Calculated properties

Formula & Space group & Theory & Result \\
\hline
TlBi3O4Br2 & Amm2 & DFT (r2SCAN) & volume 21.3 Å³ per atom \\
L12 Zr3Al & - & DFT (r2SCAN) & absorption of a small sphere in water (400 to 700 nm) 13 μm²/μm³; absorption of a small sphere in water (700 to 1350 nm) 4.2 μm²/μm³ \\
Cs2Rb2Sb2O5 & Cm & r2SCAN + spin-orbit coupling & r2SCAN gap with the coupling 3.19 eV \\
RbInO & C2/m & r2SCAN+rVV10 & electrons per atom (filled shells, Rb 4p) 5.9; band centre from the valence band top (filled shells, Rb 4p) -11.96 eV; electrons per atom (filled shells, In 5s) 1.3; band centre from the valence band top (filled shells, In 5s) -3.75 eV; electrons per atom (filled shells, In 5p) 1.2; band centre from the valence band top (filled shells, In 5p) -2.35 eV \\
Zr3Pt4 & R-3 & DFT (r2SCAN) & resistivity times mean free path along worst axis 28.0 ×10⁻¹⁶ Ω m² \\
Ca2FeAsO6 & P4mm & r2SCAN+U & electron mass (in the ab plane) 6.2 m_e; electron mass (along c) 7.3 m_e \\
KNa2GaI4 & P2/m & r2SCAN+rVV10 & formation energy -1.21 eV per atom \\
BaPd2SnAs & I4/mmm & DFT (r2SCAN) & nearest neighbours (Pd–As) 2.63 Å; nearest neighbours (Pd–Sn) 2.73 Å; nearest neighbours (Ba–As) 3.39 Å \\
Hf3Po2 & I4/mmm & r2SCAN+rVV10 & volume 26.4 Å³ per atom \\
CoIr5 & Cmmm & DFT (r2SCAN) & volume 13.8 Å³ per atom \\
Na3Ba2EuBiSb2 & Amm2 & hybrid DFT (HSE06) & theoretical least direct gap 1.18 eV \\
CmH2Cl & P-3m1 & r2SCAN+rVV10 & energy above hull 0.0 meV/atom; cohesive energy 3.86 eV/atom; density 7.70 g/cm³; net moment 0.00 μB per formula unit; formation energy with spin-orbit coupling -1.322 eV/atom \\
Na3Pa2ZrTe6 & C2/m & r2SCAN+rVV10 & electrons per atom (filled shells, Pa 6d) 2.6; electrons per atom (filled shells, Pa 5f) 1.9; band centre from the Fermi level (filled shells, Pa 5f) -0.82 eV; electrons per atom (filled shells, Zr 4d) 3.0; band centre from the Fermi level (filled shells, Zr 4d) -2.31 eV; electrons per atom (filled shells, Te 5s) 1.7 \\
C12H14Cl4N2O2U & P-1 & r2SCAN+rVV10 & electrons per atom (filled shells, N 2p) 3.5; band centre from the valence band top (filled shells, N 2p) -6.47 eV; electrons per atom (filled shells, H 1s) 0.7; band centre from the valence band top (filled shells, H 1s) -5.43 eV; electrons per atom (filled shells, U 6d) 1.8; band centre from the valence band top (filled shells, U 6d) -2.56 eV \\
Sc5Co4Sn & P4/mmm & DFT (r2SCAN) & nearest neighbours (Sc–Co) 2.69 Å; nearest neighbours (Sc–Sn) 3.09 Å \\
Cr2Ir & Fd-3m & DFT (r2SCAN) & states at Fermi level with spin-orbit coupling 0.67 per eV per atom; cohesive energy with spin-orbit coupling 4.40 eV/atom \\